{"formula": "amorphous indium gallium zinc oxide with an atomic ratio of In:Ga:Zn = 1:4:1", "case": "Ga atom (bonded to 4 O; 2.69 Å from the defect) at an O vacancy holding one H (charge -1; as H on metal; the missing O was bonded to 2 Ga and 1 Zn; nearest metals Ga at 1.5 Å, Ga at 1.5 Å, Zn at 2.1 Å, Zn at 3.5 Å and Zn at 3.6 Å)", "xc": "r2SCAN", "remark": "such values missed their lab check; a learned potential made the glass; metals trap two of the electrons, and in HSE06 such forms are almost never as stable as charge +1", "quadrupole coupling C_Q of ⁷¹Ga [MHz]": 21.6, "field-gradient asymmetry η": 0.56}
{"formula": "amorphous In-Ga-Zn oxide (In:Ga:Zn = 2:1:3)", "case": "Ga atom (bonded to 4 O; 2.60 Å from the defect) at an O vacancy holding two H (charge +2; as one H on metal and a hydroxyl; the missing O was bonded to 1 Ga and 3 Zn; nearest metals Zn at 1.9 Å, Zn at 2.0 Å, Zn at 2.3 Å, Ga at 3.1 Å and Zn at 3.4 Å)", "xc": "LAK on r2SCAN geometries", "remark": "such values missed their lab check; a learned potential made the glass", "quadrupole coupling C_Q of ⁷¹Ga [MHz]": -11.1}
{"formula": "amorphous Ga2O3", "case": "Ga atom (bonded to 4 O; 2.84 Å from the defect) at interstitial H (charge -1; as H on metal; nearest metals Ga at 1.5 Å, Ga at 2.5 Å, Ga at 2.8 Å, Ga at 3.0 Å and Ga at 3.2 Å)", "xc": "r2SCAN", "remark": "such values missed their lab check; a learned potential made the glass; usually not the lowest form at this charge; includes a lasting rearrangement of the glass", "quadrupole coupling C_Q of ⁷¹Ga [MHz]": 14.0, "field-gradient asymmetry η": 0.23}
{"formula": "amorphous indium gallium zinc oxide with an atomic ratio of In:Ga:Zn = 1:3:6", "case": "Ga atom (bonded to 4 O; 3.34 Å from the defect) at an O vacancy (charge +2; the missing O was bonded to 1 In and 3 Zn; nearest metals Zn at 2.0 Å, Zn at 2.0 Å, In at 2.4 Å, Zn at 2.5 Å and Zn at 2.9 Å)", "xc": "r2SCAN", "remark": "such values missed their lab check; a learned potential made the glass", "quadrupole coupling C_Q of ⁷¹Ga [MHz]": -16.2, "field-gradient asymmetry η": 0.58}
{"formula": "amorphous In-Ga oxide (In:Ga = 1:5)", "case": "Ga atom (bonded to 5 O; 3.76 Å from the defect) at an O vacancy (charge +2; the missing O was bonded to 3 Ga; nearest metals Ga at 2.2 Å, Ga at 2.3 Å, Ga at 2.3 Å, Ga at 3.4 Å and In at 3.4 Å)", "xc": "r2SCAN", "remark": "such values missed their lab check; a learned potential made the glass; the sign means little, as η is near 1", "quadrupole coupling C_Q of ⁷¹Ga [MHz]": -15.3, "field-gradient asymmetry η": 0.92}
{"formula": "amorphous indium gallium zinc oxide with an atomic ratio of In:Ga:Zn = 1:1:2", "case": "Ga atom (bonded to 4 O; 3.43 Å from the defect) at an O vacancy (charge +2; the missing O was bonded to 4 In; nearest metals In at 2.3 Å, In at 2.4 Å, In at 2.4 Å, Zn at 2.8 Å and In at 3.3 Å)", "xc": "r2SCAN", "remark": "such values missed their lab check; a learned potential made the glass; includes a lasting rearrangement of the glass; the sign means little, as η is near 1", "quadrupole coupling C_Q of ⁷¹Ga [MHz]": -21.6, "field-gradient asymmetry η": 0.94}
{"formula": "amorphous In-Ga-O with In:Ga = 2:1", "case": "Ga atom (bonded to 5 O at 1.88 to 1.96 Å), no defects, quench #5", "xc": "HSE06 on r2SCAN geometries", "remark": "such values missed their lab check; a learned potential made the glass", "quadrupole coupling C_Q of ⁷¹Ga [MHz]": 24.4}
{"formula": "amorphous InGaZnO4 (cooled at 3 K/ps)", "case": "Ga atom (bonded to 4 O; 3.39 Å from the defect) at an O vacancy with one H 3.7 Å away (charge -1; as H on metal; the missing O was bonded to 1 In, 1 Ga and 2 Zn; the metals nearest to the vacant site are Ga at 1.2 Å, Ga at 1.7 Å, Ga at 2.8 Å, Zn at 3.0 Å and In at 3.3 Å)", "xc": "r2SCAN", "remark": "such values missed their lab check; a learned potential made the glass; it may ionize in a larger cell; metals trap two of the electrons, and in HSE06 such forms are almost never as stable as charge +1", "quadrupole coupling C_Q of ⁷¹Ga [MHz]": -10.8, "field-gradient asymmetry η": 0.61}
{"formula": "amorphous In-Ga oxide (In:Ga = 1:1)", "case": "Ga atom (bonded to 4 O; 3.88 Å from the defect) at interstitial H (charge +1; as a hydroxyl; nearest metals In at 2.7 Å, In at 2.7 Å, In at 2.8 Å, Ga at 3.0 Å and Ga at 3.4 Å)", "xc": "LAK on r2SCAN geometries", "remark": "such values missed their lab check; a learned potential made the glass", "quadrupole coupling C_Q of ⁷¹Ga [MHz]": 12.9}
{"formula": "amorphous In-Ga-Zn oxide (In:Ga:Zn = 1:2:1)", "case": "Ga atom (bonded to 4 O; to 5 O without the defect; 2.38 Å from the defect) at interstitial H (charge +1; as a hydroxyl; nearest metals Ga at 2.3 Å, Ga at 2.4 Å, In at 2.8 Å, Ga at 2.9 Å and In at 3.0 Å)", "xc": "HSE06 on r2SCAN geometries", "remark": "such values missed their lab check; a learned potential made the glass; includes a lasting rearrangement of the glass", "quadrupole coupling C_Q of ⁷¹Ga [MHz]": 10.0}
{"formula": "amorphous Ga-Zn-O with Ga:Zn = 1:5", "case": "Ga atom (bonded to 4 O at 1.83 to 1.89 Å), no defects, quench #4", "xc": "HSE06 on r2SCAN geometries", "remark": "such values missed their lab check; a learned potential made the glass", "quadrupole coupling C_Q of ⁷¹Ga [MHz]": 15.7}
{"formula": "amorphous In-Ga-O with In:Ga = 1:2", "case": "Ga atom (bonded to 5 O; 3.30 Å from the defect) at an O vacancy (charge +2; the missing O was bonded to 2 In and 1 Ga; nearest metals Ga at 2.0 Å, In at 2.1 Å, In at 2.5 Å, In at 3.0 Å and In at 3.2 Å)", "xc": "LAK on r2SCAN geometries", "remark": "such values missed their lab check; a learned potential made the glass", "quadrupole coupling C_Q of ⁷¹Ga [MHz]": 16.0}
{"formula": "amorphous indium gallium zinc oxide with an atomic ratio of In:Ga:Zn = 1:3:2", "case": "Ga atom (bonded to 4 O; 3.48 Å from the defect) at interstitial H (charge +1; as a hydroxyl; nearest metals Ga at 2.3 Å, Zn at 2.4 Å, Zn at 2.5 Å, Zn at 2.7 Å and Ga at 2.9 Å)", "xc": "HSE06 on r2SCAN geometries", "remark": "such values missed their lab check; a learned potential made the glass; includes a lasting rearrangement of the glass", "quadrupole coupling C_Q of ⁷¹Ga [MHz]": 16.3}
{"formula": "amorphous indium gallium zinc oxide with an atomic ratio of In:Ga:Zn = 4:1:1", "case": "Ga atom (with a share of the trapped electrons; neighbours O at 1.88, 1.88 and 1.90 Å; nearest metal In at 2.68 Å; 1.61 Å from the defect) at an O vacancy holding one H (charge -1; as H on metal; the missing O was bonded to 1 In and 2 Ga; nearest metals Ga at 1.6 Å, In at 1.7 Å, Ga at 2.1 Å, In at 3.5 Å and In at 3.6 Å)", "xc": "HSE06 on r2SCAN geometries", "remark": "such values missed their lab check; a learned potential made the glass; it may ionize in a larger cell; metals trap two of the electrons, and in HSE06 such forms are almost never as stable as charge +1; the sign means little, as η is near 1", "quadrupole coupling C_Q of ⁷¹Ga [MHz]": 11.4, "field-gradient asymmetry η": 0.82}
{"formula": "amorphous Ga-Zn-O with Ga:Zn = 5:1", "case": "Ga atom (bonded to 4 O at 1.83 to 1.85 Å) (the higher in coupling of 2 such), no defects, quench #6", "xc": "r2SCAN", "remark": "such values missed their lab check; a learned potential made the glass; the sign means little, as η is near 1", "quadrupole coupling C_Q of ⁷¹Ga [MHz]": 14.8, "field-gradient asymmetry η": 0.99}
{"formula": "amorphous In-Ga-Zn oxide (In:Ga:Zn = 3:1:1)", "case": "Ga atom (bonded to 4 O; 3.16 Å from the defect) at an O vacancy (charge 0; the missing O was bonded to 2 In, 1 Ga and 1 Zn; nearest metals Ga at 1.4 Å, In at 2.0 Å, In at 2.2 Å, Zn at 2.6 Å and Ga at 3.2 Å)", "xc": "r2SCAN", "remark": "such values missed their lab check; a learned potential made the glass; it may ionize in a larger cell", "quadrupole coupling C_Q of ⁷¹Ga [MHz]": -12.4, "field-gradient asymmetry η": 0.89}
{"formula": "amorphous Ga-Zn-O with Ga:Zn = 2:1", "case": "Ga atom (bonded to 4 O and 1 H; to 4 O without the defect; 2.10 Å from the defect) at an O vacancy with one H 2.0 Å away (charge -1; as H on metal; the missing O was bonded to 2 Ga and 2 Zn; the metals nearest to the vacant site are Ga at 1.5 Å, Zn at 1.6 Å, Ga at 2.0 Å, Zn at 2.7 Å and Zn at 2.8 Å)", "xc": "r2SCAN", "remark": "such values missed their lab check; a learned potential made the glass; metals trap two of the electrons", "quadrupole coupling C_Q of ⁷¹Ga [MHz]": 13.9, "field-gradient asymmetry η": 0.26}
{"formula": "amorphous Ga-Zn oxide (Ga:Zn = 1:1)", "case": "Ga atom (bonded to 4 O; 3.27 Å from the defect) at interstitial H (charge -1; as a hydroxyl; nearest metals Zn at 2.5 Å, Zn at 2.6 Å, Zn at 3.0 Å, Ga at 3.0 Å and Zn at 3.2 Å)", "xc": "HSE06 on r2SCAN geometries", "remark": "such values missed their lab check; a learned potential made the glass; metals trap two of the electrons", "quadrupole coupling C_Q of ⁷¹Ga [MHz]": 27.5}
{"formula": "amorphous indium gallium zinc oxide with an atomic ratio of In:Ga:Zn = 2:1:1", "case": "Ga atom (bonded to 5 O; 3.46 Å from the defect) at interstitial H (charge +1; as a hydroxyl; nearest metals Ga at 2.4 Å, Ga at 2.6 Å, Ga at 2.8 Å, In at 3.1 Å and Zn at 3.1 Å)", "xc": "HSE06 on r2SCAN geometries", "remark": "such values missed their lab check; a learned potential made the glass", "quadrupole coupling C_Q of ⁷¹Ga [MHz]": 21.5}
{"formula": "amorphous indium gallium zinc oxide with an atomic ratio of In:Ga:Zn = 3:2:1", "case": "Ga atom (bonded to 4 O; 2.57 Å from the defect) at interstitial H (charge -1; as a hydroxyl; nearest metals Ga at 2.6 Å, Ga at 2.6 Å, In at 2.6 Å, Ga at 2.6 Å and In at 2.7 Å)", "xc": "HSE06 on r2SCAN geometries", "remark": "such values missed their lab check; a learned potential made the glass; it may ionize in a larger cell; metals trap two of the electrons, and in HSE06 such forms are almost never as stable as charge +1", "quadrupole coupling C_Q of ⁷¹Ga [MHz]": 13.7}
{"formula": "amorphous In-Ga-O with In:Ga = 3:1", "case": "Ga atom (bonded to 4 O at 1.82 to 1.92 Å), no defects, quench #5", "xc": "r2SCAN", "remark": "such values missed their lab check; a learned potential made the glass", "quadrupole coupling C_Q of ⁷¹Ga [MHz]": 21.7, "field-gradient asymmetry η": 0.39}